First-principles data

Calculations on a (110) film of HgSb2 (about 10 Å thick, with Bi for the outermost Sb) with TM yield a DOS near E_F (about ±0.2 eV) of 0.589 states/eV per atom. With r2SCAN+D3(BJ), we obtain for the AgCuGeSe3(010) surface (space group Cc) (6.0 Å thick film) (remark: doubtful: it includes the strain energy of another functional's geometry) a surface energy σ of 0.5 J/m2. With DFT (r2SCAN), we obtain for RbAu3Si (space group R3) an a-axis length of 6.809 Å and a unit cell dimension c of 8.756 Å. With DFT (r2SCAN), we obtain for the (100) surface of Pd2Ni2Zn3 (space group R-3m) (10.0 Å film) a DOS near E_F (about ±0.2 eV) of 0.520 states/eV per atom. With DFT (r2SCAN), we obtain for Cu substituting for vanadium in Mg3V2O8 (space group Cmce) (1/4 substitution) a M_tot per cell of 4 Bohr magnetons and a maximum atom-resolved spin moment of 1.085 Bohr magnetons. With WC, we obtain for the Sc3Cu4Si2(10-10) surface (space group P-62m) (21.9 Å thick film) a DOS near E_F (about ±0.2 eV) of 0.554 states/eV per atom. Calculations on the CsI4(001) surface (space group P21/c) (15.3 Å thick film) with PET-MAD-S 1.6 (machine-learned potential) yield a surface energy σ of 0.1 J/m2. With DFT (PBEsol), we obtain for the Au7Zn2Ga2(010) surface (space group Imm2) (6.2 Å thick film) a DOS near E_F (about ±0.2 eV) of 0.298 states/eV per atom. With r2SCAN+SOC, we obtain for a neutral Se-on-Mo antisite (next to 5 Se and 1 Te) in Ta2Mo2Se7Te (space group Pm) (24-atom cell) a DOS near E_F (about ±0.4 eV) of 0.401 states/eV per atom. With hybrid DFT (HSE06), we obtain for the CdHg2ZnS4(11-20) surface (space group P3m1) (4.0 Å thick film) an electron affinity χ of 3.6 eV. With DFT (PBEsol), we obtain for BaCaY4O8 (space group F-43m) a formation energy from the elements of -3.4 eV/atom. With DFT (r2SCAN), we obtain for Pt substituting for Au in CrPd2Au (space group P4/mmm) (1/8 substitution) a DOS near E_F (about ±0.4 eV) of 0.922 states/eV per atom, a spin polarization near the Fermi level of 54.71 %, a M_tot per cell of 28.38 Bohr magnetons and a maximum atom-resolved spin moment of 3.608 Bohr magnetons. Calculations on the (11-20) surface of HfTi3As2P2 (space group P3m1) (7.1 Å film) with hybrid DFT (HSE06) yield a work function φ of 4.3 eV. Calculations on the (110) surface of KSrRhH6 (space group F-43m) (8.1 Å film) with r2SCAN+D3(BJ)-ATM yield an electron affinity χ of 1.9 eV. Calculations on Pb substituting for Ti in orthorhombic CaTiO3 (space group Pnma) (1 in 8) with r2SCAN+rVV10 yield a substitution energy E_sub of 8.2 eV. With r2SCAN+D3(BJ), we obtain for Ba3SiS2O3 (space group R3m) (remark: doubtful) an orientationally averaged effective hole mass (harmonic average) of 0.833 m0. Calculations on Co3Ga2Al2 (space group R-3m) with DFT-LDA (remark: doubtful: it includes the strain energy of another functional's geometry) yield a formation energy from the elements of -0.5 eV/atom. With DFT (r2SCAN), we obtain for Ca2Ag2Al3 (space group C2/m) a DOS near E_F (about ±0.4 eV) of 0.451 states/eV per atom. With DFT (PBEsol), we obtain for a neutral Y vacancy in YZrSb (space group I4/mmm) (cell size N_atoms = 30) a DOS near E_F (about ±0.4 eV) of 0.902 states/eV per atom. Calculations on La4Zr3ScBi2Sb2 (space group C2) with PET-OMat-S (machine-learned potential) yield a bulk elastic modulus of 64 GPa. With DFT (PBEsol), we obtain for a neutral Zr vacancy in Sc2ZrCoCu2Al3 (space group Amm2) (36 atoms per supercell, pure elements as reference) a formation energy E_f of 3.5 eV. With optB88-vdW, we obtain for Pt substituting for Cu in CsCu3O2 (space group P-3m1) (11.1% Pt substitution) (remark: doubtful: the moment doesn't fit the electron count, so bands are partly filled on this k-mesh) a M_tot per cell of 0.630 Bohr magnetons and a maximum atom-resolved spin moment of 0.205 Bohr magnetons. Calculations on the (010) surface of Ba2SrPd (space group Immm) (9.1 Å film) with SG4 yield a DOS near E_F (about ±0.2 eV) of 1.096 states/eV per atom. Calculations on a (001) film of HfTi2Sb (about 8 Å thick (on the ordered crystal's own axes)) with HISS yield a DOS near E_F (about ±0.2 eV) of 0.673 states/eV per atom.